BaIn$_2$Sn$_2$ (I4/mmm), 119Sn Mössbauer spectrum
functional: DFT (r2SCAN)
Sn isomer shift relative to CaSnO$_3$ or SnO$_2$: 2.37 mm/s
Mössbauer quadrupole splitting of tin: -0.72 mm/s
tin electric field gradient (V$_{zz}$): 8.70 ×10²¹ V/m²
quadrupole asymmetry parameter for tin: 0.00

Ba3CaSn2O6 (P-3m1), 119Sn Mössbauer spectrum
functional: DFT (r2SCAN)
Sn isomer shift relative to CaSnO$_3$ or SnO$_2$: 1.79 mm/s
Mössbauer quadrupole splitting of tin: 2.12 mm/s
tin electric field gradient (V$_{zz}$): -25.6 ×10²¹ V/m²
quadrupole asymmetry parameter for tin: 0.00

TlCr$_2$SnO$_8$ (C2/m), 119Sn Mössbauer spectrum
functional: DFT (r2SCAN)
Sn isomer shift relative to CaSnO$_3$ or SnO$_2$: 0.17 mm/s
Mössbauer quadrupole splitting of tin: -0.13 mm/s
tin electric field gradient (V$_{zz}$): 1.57 ×10²¹ V/m²
quadrupole asymmetry parameter for tin: 0.21

SnVO$_2$ (C2/m), 119Sn Mössbauer spectrum
functional: DFT (r2SCAN)
Sn isomer shift relative to CaSnO$_3$ or SnO$_2$: 2.73 mm/s
Mössbauer quadrupole splitting of tin: -1.56 mm/s
tin electric field gradient (V$_{zz}$): 18.8 ×10²¹ V/m²
quadrupole asymmetry parameter for tin: 0.13

Ti$_{10}$AuSn$_6$ (P-31m), 119Sn Mössbauer spectrum
functional: DFT (r2SCAN)
Sn isomer shift relative to CaSnO$_3$ or SnO$_2$: 1.69 mm/s
Mössbauer quadrupole splitting of tin: -0.85 mm/s
tin electric field gradient (V$_{zz}$): 9.74 ×10²¹ V/m²
quadrupole asymmetry parameter for tin: 0.55

Pd4Zn2InSn (P4/mmm), 119Sn Mössbauer spectrum
functional: DFT (r2SCAN)
Sn isomer shift relative to CaSnO$_3$ or SnO$_2$: 1.40 mm/s
Mössbauer quadrupole splitting of tin: -0.07 mm/s
tin electric field gradient (V$_{zz}$): 0.90 ×10²¹ V/m²
quadrupole asymmetry parameter for tin: 0.00

AuIn$_3$Sn (C2/m), 119Sn Mössbauer spectrum
functional: DFT (r2SCAN)
Sn isomer shift relative to CaSnO$_3$ or SnO$_2$: 2.65 mm/s
Mössbauer quadrupole splitting of tin: 0.51 mm/s
tin electric field gradient (V$_{zz}$): -6.00 ×10²¹ V/m²
quadrupole asymmetry parameter for tin: 0.44

Ag$_6$Zn$_6$Sn (Immm), 119Sn Mössbauer spectrum
functional: DFT (r2SCAN)
Sn isomer shift relative to CaSnO$_3$ or SnO$_2$: 2.81 mm/s
Mössbauer quadrupole splitting of tin: -1.07 mm/s
tin electric field gradient (V$_{zz}$): 12.7 ×10²¹ V/m²
quadrupole asymmetry parameter for tin: 0.27

MgPdSn$_2$ (Cmcm), 119Sn Mössbauer spectrum
functional: DFT (r2SCAN)
Sn isomer shift relative to CaSnO$_3$ or SnO$_2$: 2.18 mm/s
Mössbauer quadrupole splitting of tin: -0.57 mm/s
tin electric field gradient (V$_{zz}$): 6.88 ×10²¹ V/m²
quadrupole asymmetry parameter for tin: 0.08

ZrFeCoSn (F-43m), 119Sn Mössbauer spectrum
functional: DFT (r2SCAN)
Sn isomer shift relative to CaSnO$_3$ or SnO$_2$: 1.23 mm/s
Mössbauer quadrupole splitting of tin: 0.13 mm/s
tin electric field gradient (V$_{zz}$): -1.56 ×10²¹ V/m²
quadrupole asymmetry parameter for tin: 0.00

La$_3$RhSn (Amm2), 119Sn Mössbauer spectrum
functional: DFT (r2SCAN)
Sn isomer shift relative to CaSnO$_3$ or SnO$_2$: 1.86 mm/s
Mössbauer quadrupole splitting of tin: 0.23 mm/s
tin electric field gradient (V$_{zz}$): -2.63 ×10²¹ V/m²
quadrupole asymmetry parameter for tin: 0.58

La$_4$In$_3$Sn (I4/mmm), 119Sn Mössbauer spectrum
functional: DFT (r2SCAN)
Sn isomer shift relative to CaSnO$_3$ or SnO$_2$: 2.09 mm/s
Mössbauer quadrupole splitting of tin: -0.04 mm/s
tin electric field gradient (V$_{zz}$): 0.46 ×10²¹ V/m²
quadrupole asymmetry parameter for tin: 0.00

La$_2$Mg$_{16}$Sn (R3m), 119Sn Mössbauer spectrum
functional: DFT (r2SCAN)
Sn isomer shift relative to CaSnO$_3$ or SnO$_2$: 2.10 mm/s
Mössbauer quadrupole splitting of tin: 1.00 mm/s
tin electric field gradient (V$_{zz}$): -12.0 ×10²¹ V/m²
quadrupole asymmetry parameter for tin: 0.00

Ba$_2$Mg$_4$SnGe$_3$ (P-4m2), 119Sn Mössbauer spectrum
functional: DFT (r2SCAN)
Sn isomer shift relative to CaSnO$_3$ or SnO$_2$: 2.17 mm/s
Mössbauer quadrupole splitting of tin: 2.26 mm/s
tin electric field gradient (V$_{zz}$): -27.3 ×10²¹ V/m²
quadrupole asymmetry parameter for tin: 0.00

CaNi$_2$Sn (R-3m), 119Sn Mössbauer spectrum
functional: DFT (r2SCAN)
Sn isomer shift relative to CaSnO$_3$ or SnO$_2$: 1.53 mm/s
Mössbauer quadrupole splitting of tin: -2.00 mm/s
tin electric field gradient (V$_{zz}$): 24.1 ×10²¹ V/m²
quadrupole asymmetry parameter for tin: 0.00

Pt$_2$Sn (Pnma), 119Sn Mössbauer spectrum
functional: DFT (r2SCAN)
Sn isomer shift relative to CaSnO$_3$ or SnO$_2$: 1.43 mm/s
Mössbauer quadrupole splitting of tin: 0.96 mm/s
tin electric field gradient (V$_{zz}$): -11.4 ×10²¹ V/m²
quadrupole asymmetry parameter for tin: 0.39

Y$_5$Sn$_3$Ge (P6$_3$/mcm), 119Sn Mössbauer spectrum
functional: DFT (r2SCAN)
Sn isomer shift relative to CaSnO$_3$ or SnO$_2$: 1.83 mm/s
Mössbauer quadrupole splitting of tin: -0.72 mm/s
tin electric field gradient (V$_{zz}$): 8.47 ×10²¹ V/m²
quadrupole asymmetry parameter for tin: 0.43

Nb$_4$SnC$_2$As (P-6m2), 119Sn Mössbauer spectrum
functional: DFT (r2SCAN)
Sn isomer shift relative to CaSnO$_3$ or SnO$_2$: 1.99 mm/s
Mössbauer quadrupole splitting of tin: 2.19 mm/s
tin electric field gradient (V$_{zz}$): -26.4 ×10²¹ V/m²
quadrupole asymmetry parameter for tin: 0.00

Hf$_6$FeSn$_2$ (P-62m), 119Sn Mössbauer spectrum
functional: DFT (r2SCAN)
Sn isomer shift relative to CaSnO$_3$ or SnO$_2$: 1.67 mm/s
Mössbauer quadrupole splitting of tin: -1.33 mm/s
tin electric field gradient (V$_{zz}$): 16.1 ×10²¹ V/m²
quadrupole asymmetry parameter for tin: 0.00

MgIn$_{14}$Sn (Amm2), 119Sn Mössbauer spectrum
functional: DFT (r2SCAN)
Sn isomer shift relative to CaSnO$_3$ or SnO$_2$: 2.73 mm/s
Mössbauer quadrupole splitting of tin: 0.55 mm/s
tin electric field gradient (V$_{zz}$): -6.64 ×10²¹ V/m²
quadrupole asymmetry parameter for tin: 0.03

PrPdSn (Pnma), 119Sn Mössbauer spectrum
functional: DFT (r2SCAN)
Sn isomer shift relative to CaSnO$_3$ or SnO$_2$: 1.76 mm/s
Mössbauer quadrupole splitting of tin: -0.77 mm/s
tin electric field gradient (V$_{zz}$): 9.28 ×10²¹ V/m²
quadrupole asymmetry parameter for tin: 0.09

Au5GaSn (P4/mmm), 119Sn Mössbauer spectrum
functional: DFT (r2SCAN)
Sn isomer shift relative to CaSnO$_3$ or SnO$_2$: 2.44 mm/s
Mössbauer quadrupole splitting of tin: -0.50 mm/s
tin electric field gradient (V$_{zz}$): 6.04 ×10²¹ V/m²
quadrupole asymmetry parameter for tin: 0.00

BaSnB$_{12}$ (Fm-3m), 119Sn Mössbauer spectrum
functional: DFT (r2SCAN)
Sn isomer shift relative to CaSnO$_3$ or SnO$_2$: 4.33 mm/s
Mössbauer quadrupole splitting of tin: 0.00 mm/s

BaAg$_2$SnGe (I4mm), 119Sn Mössbauer spectrum
functional: DFT (r2SCAN)
Sn isomer shift relative to CaSnO$_3$ or SnO$_2$: 2.01 mm/s
Mössbauer quadrupole splitting of tin: -0.54 mm/s
tin electric field gradient (V$_{zz}$): 6.47 ×10²¹ V/m²
quadrupole asymmetry parameter for tin: 0.00